[PBEsol] TiRuO4 [I41md]: energy of formation = -2.05 eV/atom
[PBE] wurtzite CdTe [P63mc], (10-10) surface, 12.1 Å film: ionization energy = 5.30 eV; vs measured: CdTe (F-43m): ionisation energy = 5.9 eV (sum of gap and electron affinity)
[MACE-MPA-0 (machine-learned potential)] Ta2Mo3 [Fmmm]: lowest optical phonon at the zone centre (negative if imaginary) = 72.53 cm⁻¹
[HSE06] Al5Ga3Sb2As6 [Cm] (remark: doubtful: it includes the strain energy of another functional's geometry): energy of mixing from Ga3Al5Sb8 and Ga3Al5As8 in the Cm structure = 18.28 meV/atom